DFT results

* K3Zn2O4 (space group No. 15): r2SCAN n(K 3p) per atom summed over filled states 5.9, occupied K 3p band center relative to the Fermi level -12.54 eV, n(Zn 3d) per atom summed over filled states 9.9, occupied Zn 3d band center relative to the Fermi level -4.98 eV, n(O 2p) per atom summed over filled states 5.3, occupied O 2p band center relative to the Fermi level -1.60 eV
* WNi4P16 (space group C2/c): r2SCAN n(W 5d) per atom summed over filled states 5.3, occupied W 5d band center relative to the Fermi level -3.77 eV, n(Ni 3d) per atom summed over filled states 8.7, occupied Ni 3d band center relative to the Fermi level -3.44 eV, n(P 3p) per atom summed over filled states 3.4, occupied P 3p band center relative to the Fermi level -5.22 eV
* C4H6O4 (space group No. 14): r2SCAN+rVV10 n(C 2p) per atom summed over filled states 2.5, centre of gravity of the occupied C 2p states with respect to the top of the valence band -4.46 eV, n(H 1s) per atom summed over filled states 0.6, centre of gravity of the occupied H 1s states with respect to the top of the valence band -4.92 eV, n(O 2p) per atom summed over filled states 4.7, centre of gravity of the occupied O 2p states with respect to the top of the valence band -3.21 eV
* Ba3(UO2)2(As2O7)(AsO4)2 (space group No. 15): r2SCAN n(As 4s) per atom summed over filled states 0.5, centre of gravity of the occupied As 4s states with respect to the top of the valence band -7.82 eV, n(As 4p) per atom summed over filled states 1.2, centre of gravity of the occupied As 4p states with respect to the top of the valence band -4.24 eV, n(O 2p) per atom summed over filled states 4.8, centre of gravity of the occupied O 2p states with respect to the top of the valence band -2.00 eV